Simulation summary

DFT-r2SCAN gives boron replacing carbon at the silicon-core 30° Shockley partial basal dislocation in SiC [P6$_{3}$mc] (4H polytype, Burgers vector 1/3⟨1-100⟩, line along ⟨11-20⟩, glide plane (0001), core structure: glide set, with its core atoms paired along the line, one defect per 12.3 Å of line) a d$_{NN}$(B), bulk, q = -1 of 1.91 Å and a Lowdin charge of B, bulk defect in charge state -1 of -1.15 e.